- ordinary-density a-SiO2 constructed with a bond-switching algorithm, one NH3 molecule: transition-state theory on PBE0-D3(BJ) on r²SCAN+rVV10 geometries (remark: not checked against measurements; the glass is a bond-switching model; may hold only below about 10^1 Pa; uncertain by an order of magnitude or more; a real film may be far more permeable; in some cells a lower path may be missing) log10 of the permeability coefficient in mol/(m·s·Pa) at infinite dilution and 25 °C, median over 5 simulation cells -24.8